Simulation summary

tantalum monoxide (TaO) (space group Pm-3m) / LAK / N(E) within ~0.4 eV of EF 0.256 states/eV per atom
L12-ordered Fe₃Pt, Re replacing Fe, 1 in 24 / HSE12s (remark: doubtful: the run may have ended in a false, metastable or unconverged electronic or spin state) / N(E) within ~0.4 eV of EF 0.359 states/eV per atom / spin polarization near the Fermi level -34.51 %
CaPdZn₁₁ (space group P-1) / PBEsol / N(E) within ~0.4 eV of EF 0.326 states/eV per atom
4H-silver, substitutional Sn (site 1 of 2), 1 in 36 / r2SCAN (remark: doubtful) / N(E) within ~0.4 eV of EF 0.249 states/eV per atom